HSE06+D3(BJ) run on Ta2Mo2S5Se3 (space group P3m1, #156) finished: density of electronic states g(E) within roughly 0.4 eV on either side of the Fermi level = 0.302 states/eV per atom
r2SCAN run on CdGa4Sb4Se (space group Cm, #8), sulfur-on-antimony substitution (SSb) (site 2 of 4), 1 of 12 replaced finished: a-axis length = 7.527 Å, b-axis lattice constant = 4.325 Å, lattice parameter c = 17.77 Å, mean dopant–neighbour distance over the 4 closest atoms = 2.519 Å, relative change in volume per atom = -0.725 %
r2SCAN run on ScRhAu2 (space group P4/mmm, #123), hafnium-on-scandium substitution (HfSc), 1 of 8 replaced finished: density of electronic states g(E) within roughly 0.4 eV on either side of the Fermi level = 0.215 states/eV per atom
rMS-RPBEl run on KLi2LuSb2(11-20) surface (space group P-3m1, #164), 6.9 Å slab finished: electron affinity (EA) = 2.4 eV
PBEsol run on SrPd2SiAs (space group I4mm), neutral Pd interstitial, 25-atom cell finished: density of electronic states g(E) within roughly 0.4 eV on either side of the Fermi level = 0.454 states/eV per atom
PBEsol run on Pd2Pt2SiGe (space group Imma) finished: density of electronic states g(E) within roughly 0.4 eV on either side of the Fermi level = 0.208 states/eV per atom, highest Γ-point phonon frequency of the simulation cell = 420.0 cm^-1, mixing enthalpy with respect to P4/nmm PdPtGe and P4/nmm PdPtSi = 4.160 meV atom⁻¹
PET-OMat-S (machine-learned potential) run on V3P (space group I-4, #82) (remark: without LO-TO splitting) finished: highest Γ-point phonon frequency = 448 cm^-1
BLYP+D3 run on ordered CdS0.75Te0.25(11-20) surface (space group R3m, #160), 6.3 Å slab (remark: doubtful: it includes the strain energy of another functional's geometry) finished: surface energy per unit area = 0.6 J/m²
HSE06 run on LaIrPdGa2 (space group P4/nmm, #129), neutral palladium vacancy defect (VPd), supercell size: 30 atoms, reference: pure elements (remark: doubtful: it includes the strain energy of another functional's geometry) finished: ΔE_f = 1.5 eV
PET-MAD-S 1.6 (machine-learned potential) run on Ta3NbW3 (space group Amm2, #38) finished: compression modulus = 167 GPa
r2SCAN run on Ba5SrTa2N6 (space group Amm2, #38) finished: calculated bandgap = 0.8 eV
r2SCAN+D3(BJ) run on In2Al4Te5Se (space group Cm, #8) finished: direction-averaged hole mass m_h (harmonic mean) = 0.893 mₑ
PET-OMat-S (machine-learned potential) run on Ta5Mo2(001) surface (space group C2/m, #12), 14.3 Å slab finished: surface energy per unit area = 2.8 J/m²
SevenNet-l3i5 (machine-learned potential) run on Cd3SnSe4 (space group I-42m), Li substituting for Sn, 1 in 4 finished: substitution energy E_sub = -1.8 eV
r2SCAN run on Ga3P2As (space group Cc), (010) surface, 5.8 Å film finished: ionization energy = 5.6 eV
DSH run on Li6CuB4O10 (space group P1), neutral Cu-on-B antisite (site 2 of 4), 42-atom cell (remark: doubtful) finished: calculated largest gap near E_F = 4.396 eV